Within DFT-r2SCAN, Hf2Ag (I4/mmm) is found to have a largest phonon frequency in the Brillouin zone of 166 1/cm, an average phonon frequency of 112 1/cm, a Debye temperature from the first moment of the phonon density of states of 214 K, a maximum phonon gap width Δω_max of 0 1/cm, a phonon zero-point energy EZP of 20.8 meV per atom and a specific heat at constant volume at 298 K of 0.157 J/(g K).
Within r²SCAN+U, BaCaVO9P2 (P2_1/c) is found to have a largest phonon frequency in the Brillouin zone of 1190 1/cm, a highest zone-centre LO frequency of 1189 1/cm, an average phonon frequency of 454 1/cm, a Debye temperature from the first moment of the phonon density of states of 872 K, a maximum phonon gap width Δω_max of 253 1/cm and a phonon zero-point energy EZP of 84.5 meV per atom.